Computed values

At the r²SCAN level, an O atom (bonded to 2 In and 1 Zn; 3.37 Å from the defect) at an O vacancy holding one H (charge -1; as H on metal; the missing O was bonded to 1 In, 1 Ga and 2 Zn; nearest metals Zn at 1.9 Å, Ga at 1.9 Å, In at 2.3 Å, Zn at 2.4 Å and Ga at 3.5 Å) in a-InGaZnO4 at a low density of 5.53 g/cm³ (remark: such values missed their lab check; a learned potential made the glass; it may ionize in a larger cell; metals trap two of the electrons, and in HSE06 such forms are almost never as stable as charge +1) shows a C_Q (e²qQ/h) of ¹⁷O of 5.07 MHz and an electric field gradient asymmetry parameter of 0.40.